First-principles data

Compound  Space group  Case  Theory  Remark  Substitution energy E_sub [eV]
In2Si2O7  Fd-3m  Pb substituting for In, 1 in 8  DFT-PBEsol  doubtful  2.7
SbTe  P-3m1  Mn substituting for Sb (site 1 of 3), 1 in 18  HSE06+D3(BJ)  doubtful  -1.3
cubic BaSrHgSn  F4̄3m  Bi at the Sn position, sublattice concentration 1/8  DFT-PBEsol  -  -0.4
monoclinic CsCdInP₂  C2/m  S at the P position (3-fold site), sublattice concentration 1/12  BEEF-vdW  doubtful: it includes the strain energy of another functional's geometry  -0.9
monoclinic YPdGe₂  C2/m  Pt at the Pd position, sublattice concentration 1/8  DFT-PBEsol  doubtful: the cells may differ in a second way, such as a distortion that only some of them made, so their differences needn't come from the stated change  -0.4
hexagonal BaRh₆Si₄  P6̄m2  Ga at the Si position (9-fold site), sublattice concentration 1/12  DFT-HSE06  doubtful: it includes the strain energy of another functional's geometry  1.3
thortveitite-type Ca₂As₂O₇  C2/m  S at the O position (site 1 of 3), sublattice concentration 1/21  SevenNet-l3i5 (machine-learned potential)  doubtful: the cell's symmetry or starting geometry may have kept it from a lower structure  2.8
cubic ZrNbV₄  F4̄3m  Sc at the Zr position, sublattice concentration 1/4  DFT-r2SCAN  -  0.8
ilmenite CdSnO₃  -  Sc at the Sn position, sublattice concentration 1/8  DFT-r2SCAN  -  -2.5
TaPd2  Immm  Cr substituting for Pd, 1 in 18  PET-OMat-S (machine-learned potential)  -  1.9
D019 MoIr₃  -  La at the Mo position, sublattice concentration 1/6  rMS-RPBEl  -  2.1
orthorhombic CaSnO₃  Pnma  P at the O position (next to 2 Ca and 2 Sn), sublattice concentration 1/24  MACE-MPA-0 (machine-learned potential)  -  6.5